DFT-PBEsol predicts that N_{O} in Al3La9O2 (space group No. 164) (1 in 4) has a density of states within about 0.4 eV of the Fermi level of 0.954 states/eV per atom.
r2SCAN+SOC predicts that K3F2Br (100) (space group No. 71) (4.3 Å film) has an ionization potential of 5.5 eV.
AM05 predicts that Mn substituting for Pt in B20 PtAl (space group P213) (12.5% Mn) has a density of states within about 0.4 eV of the Fermi level of 0.327 states/eV per atom, a spin polarisation near the Fermi level of -55.02 %, a net spin moment of the cell of 3.446 μB and a largest spin moment on one atom of 3.114 μB.
DFT-PBEsol predicts that the (11-20) surface of CsKCd2P2 (space group P-3m1) (4.4 Å film) has an ionization potential of 2.4 eV.
DFT-PBEsol gives ordered Ga0.5Al0.5As0.125Sb0.875 (space group No. 8) a formation energy of -0.1 eV/atom.
r2SCAN+rVV10 predicts that ordered Sn0.25Si0.25Ge0.5 (110) (space group No. 44) (11.8 Å film, hydrogen-capped) has an ionization potential of 4.6 eV.
DFT-r2SCAN predicts that GaPtSi (space group No. 129) has a density of states within about 0.4 eV of the Fermi level of 0.305 states/eV per atom.
DFT-r2SCAN predicts that Ag_{Cu} in Cu2Co5 (space group No. 166) (25% Ag) has a density of states within about 0.4 eV of the Fermi level of 0.702 states/eV per atom, a spin polarisation near the Fermi level of -62.82 %, a net spin moment of the cell of 18.16 μB and a largest spin moment on one atom of 1.946 μB.
DFT-r2SCAN gives a neutral P-on-Ga antisite (next to 2 As and 2 P) in Ga3Al4P2As5 (space group I-4m2) (28-atom cell, from the pure elements) a formation energy of 2.9 eV.
DFT-PBEsol predicts that Cs2PdH4 (space group P42/mnm) has a volume of 23 Å³/atom.
vdW-DF3-opt1 gives the (10-10) surface of Sc2SiTe (space group R-3m) (6.8 Å film) a density of states within about 0.2 eV of the Fermi level of 0.886 states/eV per atom.
DFT-r2SCAN predicts that MnMg3O4 (space group No. 65) has a theoretical widest gap near the Fermi level of 2.510 eV and a theoretical gap between filled and empty levels of 2.510 eV.
DFT-PBEsol predicts that AlCuTi (space group No. 187) has a volume of 14 Å³/atom.
r2SCAN+D3(BJ)-ATM predicts that neutral Va_{Se} (site 1 of 3) in ordered GaSe0.75S0.25 (space group No. 187) (48-atom cell, from the pure elements) has a formation energy of 3.1 eV.
OFR2 predicts that Cs_{K} in ordered Rb0.5K0.5MgBi (space group No. 99) (1 in 4) has a theoretical widest gap near the Fermi level of 0.595 eV and a theoretical gap between filled and empty levels of 0.595 eV.
DFT-r2SCAN predicts that Ti_{Sc} (site 2 of 3) in Al2InSc3N6 (space group No. 6) (1 in 6) has a lattice constant a of 5.364 Å, a lattice constant b of 3.080 Å, a lattice constant c of 7.579 Å, a mean distance from the doped site to its 6 nearest neighbours of 2.169 Å and a change in volume per atom of -1.307 %.
DFT-PBEsol predicts that ordered Ta2W2.5Mo0.5 (110) (space group No. 123) (4.5 Å film) has a surface energy of 3.2 J/m2.
DFT-HSE06 gives Mg substituting for Sn in L12 Pd3Sn (space group Pm-3m) (1 in 8) a theoretical gap between filled and empty levels of 0.000 eV.
DFT-r2SCAN gives Ge_{Ga} (site 1 of 2) in Ga2In5As7 (space group No. 160) (16.7% Ge) a lattice constant a of 4.250 Å, a lattice constant c of 72.62 Å and a change in volume per atom of 0.657 %.
DFT-PBEsol predicts that neutral Sn_{Sr} in Sn3Mg6Sr2 (space group No. 157) (33-atom cell) has a density of states within about 0.4 eV of the Fermi level of 0.353 states/eV per atom.
DFT-PBEsol gives the (110) surface of Nb5C2 (space group C2/c) (10.0 Å film) a density of states within about 0.2 eV of the Fermi level of 0.628 states/eV per atom.
DFT-HSE06 gives YAuCuSi2 (space group I-4m2) (remark: doubtful: it includes the strain energy of another functional's geometry) a formation energy of -0.6 eV/atom.
DFT-PBEsol predicts that CoPd2Ni5 (space group Immm) has a lowest optical phonon at the zone centre (negative if imaginary) of 92.88 cm⁻¹.
TASK gives AuAsO4 (space group No. 82) (remark: doubtful) an electron effective mass of 5.89 m_e.
HISS+SOC predicts that Al_{Sb} (3-fold site) in Sb2AsS2 (space group No. 12) (1 in 12) has a theoretical widest gap near the Fermi level of 0.912 eV and a theoretical gap between filled and empty levels of 0.912 eV.
DFT-r2SCAN gives the (110) surface of La5Ag4Cu (space group P4/mmm) (10.4 Å film) a work function of 2.8 eV.
r2SCAN+D4 predicts that O substituting for F in RaFAt (space group P4/nmm) (1 in 8) has a substitution energy of 3.8 eV.
DFT-HSE06 predicts that I_{Te} (site 3 of 3) in Sc5GeTe5 (space group No. 2) (1 in 15) has a density of states within about 0.4 eV of the Fermi level of 0.288 states/eV per atom.
DFT-r2SCAN predicts that Si substituting for As (site 4 of 4) in In6GaP3As4 (space group R3m) (1 in 16) has a substitution energy of 1.7 eV.
DFT-r2SCAN gives FeLaSrBaO6 (space group No. 216) (remark: not the ground state) a volume of 14 Å³/atom.
PET-OMat-S (machine-learned potential) gives ZnNaKSe2 (space group No. 15) (remark: without LO-TO splitting) a highest zone-center phonon of 219 cm-1.
SOGGA predicts that Al_{Ga} in GeGa2O4 (space group No. 40) (1 in 12) (remark: doubtful: it includes the strain energy of another functional's geometry) has a substitution energy of -2.6 eV.